Calculated properties

Mg5In4Al(101) surface (space group P4/mmm) (9.4 Å film) was studied in optB88-vdW, where its work function equals 4.0 eV.